DFT results

the gas-phase dissociative ionization e⁻ + InBr2 → InBr⁺ + Br + 2 e⁻ / PBE0-D3(BJ)//ωB97X-D3(BJ) (remark: not checked against measurements) / Eth (thermochemical, 0 K): 10.68 eV
monoclinic ZrO2, interstitial Mg atom, at the global minimum of its migration energy profile / HSE06 (remark: a rival form or path lies close; not checked against measurements) / lowest principal elastic dipole moment at charge +2 and EF = Ev (positive sign: defect expands the lattice): -1.3 eV / elastic dipole tensor, middle principal component, q = +2, EF at VBM, positive if the defect expands the lattice: 10.6 eV / elastic dipole tensor, max. principal value (q = +2, EF at VBM, > 0 for expansion): 17.7 eV
BiNiZr (space group No. 216) / r²SCAN + Boltzmann transport with electron-phonon scattering (remark: this method missed its lab check on Hall coefficients for a constant mean free path) / ordinary Hall coefficient for ωcτ ≪ 1 at 295 K (RH < 0 for electrons): -2.92 ×10⁻¹⁰ m³/C / μ_Hall (T = 295 K, e-ph scattering only): 5.5 cm²/(V s)
perovskite compound CaTiO3, (001) film at +2% biaxial strain, space group Pmn21 / r²SCAN+rVV10 (remark: not checked against measurements) / avg. bond distance for Ca: 2.485 Å / shortest nearest-neighbour bond length at Ca sites: 2.306 Å / ECoN(Ca): 7.7 / maximum Ca displacement from the ideal position: 0.26 Å / avg. bond distance for Ti: 1.948 Å / shortest nearest-neighbour bond length at Ti sites: 1.885 Å
solid Ti(C5H5)2(CH3Se)2 (CH3Se has SMILES C[Se-]), crystalline molecular solid of P41212 symmetry, 4 formula units per primitive unit cell / rev-vdW-DF2 / ρ: 1.926 g cm⁻³ / lattice constant a: 9.374 Å / lattice constant c: 14.367 Å / wavenumber of the softest optical mode at Γ: 18 cm^-1
gas-phase dissociative ionization e⁻ + ZrCp(NMe2)3 → Zr(NMe2)3⁺ + Cp + 2 e⁻ / B2GP-PLYP-D3(BJ)//ωB97X-D3(BJ) (remark: not checked against measurements) / Eth (thermochemical, 0 K): 9.38 eV
Si(100)-(2×1):H with one H on each dimer atom, etch step (*Si)SiF3 + HCl(g) → *SiH + SiClF3(g) (HCl breaking the last Si-Si back bond; once the site has reacted with 2 HF), surface area of 1.18 nm² per cell / RPBE//r²SCAN+rVV10 (remark: not checked against measurements; other bonds change too) / ΔE from separated reactants to adsorbed products, prior to desorption: -0.22 eV
elementary step BHOH* + * → BOH* + H* on W(110) / RPBE//rev-vdW-DF2 (remark: not checked against measurements) / surface reaction energy ΔE, each adsorbate in its own cell: -0.18 eV
bare Mo(110), surface Mo atom (bonded to 10 Mo, and to Si of the adsorbate; level with the adsorbate-free surface's top heavy atom) beside reacted SiMe3Cl (split into C3H9Si (on Mo) and Cl (on Mo)), coverage 0.89 per nm² / RPBE ΔSCF on r²SCAN+rVV10 geometries (remark: its lab check passed, but had no case like this; other products may be lower) / Mo 3d5/2 core-level binding energy (CLBE, Fermi-level reference, aligned to one measured peak): 227.62 eV / XPS chemical shift of Mo 3d5/2 from the substrate component: -0.28 eV
the reaction cyclo[C(CH2CH3)(SiI2)CHCHCHCH]* → (EtCp)* + SiI2* on Si-terminated NiSi2(111) / harmonic transition-state theory on r²SCAN+rVV10//rev-vdW-DF2 (remark: the same calculation in rev-vdW-DF2 missed its lab check on barriers; a reactant or product has no intact minimum) / log10 of the forward rate coefficient in s⁻¹ at 200 °C: 3.2 / log10 of the forward rate coefficient in s⁻¹ at 300 °C: 5.2 / log10 of the forward rate coefficient in s⁻¹ at 400 °C: 6.6
one Br atom filling a single Si vacancy 0.4 Å beneath the Sc-terminated (010) facet of ScSi, axes c < a < b, Br relaxes off the site / r²SCAN+rVV10 on rescaled rev-vdW-DF2 geometries (remark: the same calculation in rev-vdW-DF2 missed its lab check on pure metals) / substitution energy of Br for Si (Br referenced to gas-phase HBr minus ½ H2, Si to solid Si): -1.48 eV / E_segr from a like site at 5.4 Å depth to this site (negative if exothermic): -2.95 eV
clean NiAl(110), O atom (bonded to C, and to Al of the surface; one of 2 alike) of intact adsorbed Mo(CO)6, coverage = 1.08/nm2 / RPBE ΔSCF on r²SCAN+rVV10 geometries (remark: not checked against measurements; at best metastable, as a reacted form is lower) / core-level shift (CLS) of O 1s, after addition of the surface's pre-adsorption work function, with respect to O bound to C in the free hexacarbonylmolybdenum(0) molecule: -3.32 eV